Calculated properties

P-3m1 Ni2In3(01-11) on P4/nmm Ba2OTe(001) was studied in r²SCAN+rVV10 with HSE06 band edges (remark: this method failed a lab check: a barrier's change between two metals on one substrate), where its Schottky barrier Φn equals 0.63 eV and its Schottky barrier Φp equals 1.79 eV.
Within r²SCAN with HSE06 band edges, a Ti2Pd3 contact on InGaAs2(001) (remark: this method failed its lab check) is found to have a Schottky barrier Φn of -0.02 eV and a Schottky barrier Φp of 0.54 eV.
Within r²SCAN with HSE06 band edges, an YB12 contact on N-terminated diamond(001) (remark: this method failed its lab check) is found to have a Schottky barrier Φn of 1.00 eV and a Schottky barrier Φp of 4.30 eV.
Within r²SCAN+rVV10 with HSE06 band edges, Ia-3d Y3Al5O12(110) covered by Im-3m Nb(110) (remark: this method failed a lab check: a barrier's change between two metals on one substrate) is found to have a Schottky barrier Φn of 1.78 eV and a Schottky barrier Φp of 4.47 eV.
a PtGa2 contact on O-terminated diamond(001) was studied in r²SCAN with HSE06 band edges (remark: this method failed its lab check), where its Schottky barrier Φn equals 3.95 eV and its Schottky barrier Φp equals 1.35 eV.
Within r²SCAN with HSE06 band edges, a Ti2Pd3 contact on c-BN(110) (remark: this method failed its lab check) is found to have a Schottky barrier Φn of 3.20 eV and a Schottky barrier Φp of 2.58 eV.
an Ag contact on Ga2AsSb(001) was studied in r²SCAN with HSE06 band edges (remark: this method failed a lab check: a barrier's change between two contacts on one III–V crystal; this method failed a lab check: a barrier's change between two nitrides or other such compounds on Si or Ge), where its Schottky barrier Φn equals 0.23 eV and its Schottky barrier Φp equals 0.19 eV.
Within r²SCAN with HSE06 band edges, a MoSi2 contact on O-terminated diamond(110) (remark: this method failed its lab check) is found to have a Schottky barrier Φn of 2.93 eV and a Schottky barrier Φp of 2.37 eV.